Simulation summary

Task: estimate the r2SCAN ΔSCF on HSE06 geometries result for an As atom (bonded to 2 Ga at 2.49 Å and 2 In at 2.62 Å; 9.6 Å into the In0.5Ga0.5As from the interface) in a stack of coherently strained In₀.₅Ga₀.₅As on InP(001) (remark: atoms' shifts narrowly missed their lab check; one small model of the interface; the alloy is an ordered stand-in).
Answer: ΔEB(As 3d) referenced to the average line position inside the In₀.₅Ga₀.₅As 0.00 eV